Calculated properties

CCSD(T)//ωB97X-D3(BJ) run on gas-phase dissociative ionization e⁻ + Sb(OMe)3 → Sb(OMe)2 + OCH3⁺ (rearranged) + 2 e⁻ (remark: not checked against measurements) finished: thermochemical threshold energy at 0 K = 10.50 eV
PBE0-D3(BJ)//ωB97X-D3(BJ) run on the gas-phase dissociative electron attachment e⁻ + SnH2(PH3) → SnH(PH3)⁻ (as loosely held pieces) + H (remark: not checked against measurements; a ground state's spin is unsure) finished: thermochemical threshold energy at 0 K = 1.85 eV
ωB97M-V//ωB97X-D3(BJ) run on gas-phase reaction e + GeOF → GeO + F⁺ + 2e (remark: not checked against measurements) finished: thermochemical threshold energy at 0 K = 20.02 eV
ωB97M-V//ωB97X-D3(BJ) run on gas-phase dissociative ionization e⁻ + Co(allyl)(CO)3 → Co(CO)3⁺ + allyl + 2 e⁻ (remark: not checked against measurements; far from the other functionals; the double hybrid and the other functionals disagree) finished: thermochemical threshold energy at 0 K = 8.97 eV
r²SCAN-D4//ωB97X-D3(BJ) run on the gas-phase dissociative ionization e⁻ + TaHF2 → TaF2⁺ + H + 2 e⁻ (remark: not checked against measurements; a ground state's spin is unsure) finished: thermochemical threshold energy at 0 K = 11.16 eV
B2GP-PLYP-D3(BJ)//ωB97X-D3(BJ) run on gas-phase dissociative electron attachment e⁻ + nPrOH → CH2CH2OH⁻ + CH3, parent molecule: 1-propanol (remark: not checked against measurements) finished: thermochemical threshold energy at 0 K = 3.13 eV
PBE0-D3(BJ)//ωB97X-D3(BJ) run on gas-phase dissociative ionization e⁻ + TaCl3(OtBu) → TaCl2(OtBu) + Cl⁺ + 2 e⁻ (remark: not checked against measurements) finished: thermochemical threshold energy at 0 K = 17.35 eV
CCSD(T)//ωB97X-D3(BJ) run on SbBr + H⁻ channel of DEA to gaseous SbHBr (remark: not checked against measurements) finished: thermochemical threshold energy at 0 K = 1.75 eV
PBE0-D3(BJ)//ωB97X-D3(BJ) run on gas-phase dissociative ionization e⁻ + ZnMe(NC4H8) → ZnMe + NC4H8⁺ (rearranged) + 2 e⁻, ligand: pyrrolidino (remark: not checked against measurements) finished: thermochemical threshold energy at 0 K = 8.05 eV
CCSD(T)//ωB97X-D3(BJ) run on gas-phase EI fragmentation CF₃CF=CHF + e⁻ → [CHFCFCF₂]⁺ + F + 2e⁻, parent molecule: (Z)-1,2,3,3,3-pentafluoropropene finished: thermochemical threshold energy at 0 K = 13.08 eV
r²SCAN-D4//ωB97X-D3(BJ) run on gas-phase reaction e + IF₆ → IF₅ + F⁺ + 2e (remark: not checked against measurements) finished: thermochemical threshold energy at 0 K = 18.96 eV
r²SCAN-D4//ωB97X-D3(BJ) run on SO₂ + F⁻ channel of DEA to gaseous SO₂F (remark: not checked against measurements) finished: thermochemical threshold energy at 0 K = -1.12 eV
PBE0-D3(BJ)//ωB97X-D3(BJ) run on the gas-phase dissociative electron attachment e⁻ + WF5(OiPr) → WF4(OiPr)⁻ + F (remark: not checked against measurements) finished: thermochemical threshold energy at 0 K = 3.35 eV
ωB97M-V//ωB97X-D3(BJ) run on the gas-phase ion-pair formation e⁻ + Ru(EtCp)Me → Ru(EtCp)⁺ + CH3⁻ + e⁻ (remark: not checked against measurements) finished: thermochemical threshold energy at 0 K = 8.44 eV
PBE0-D3(BJ)//ωB97X-D3(BJ) run on the gas-phase dissociative ionization e⁻ + TaEtCl2 → TaCl2 + C2H5⁺ + 2 e⁻ (remark: not checked against measurements; a ground state's spin is unsure) finished: thermochemical threshold energy at 0 K = 10.98 eV
ωB97M-V//ωB97X-D3(BJ) run on gas-phase dissociative ionization e⁻ + MoCl(NCMe)2 → MoCl(NCMe) + MeCN⁺ + 2 e⁻, NCMe: acetonitrile (remark: not checked against measurements; a ground state's spin is unsure) finished: thermochemical threshold energy at 0 K = 12.21 eV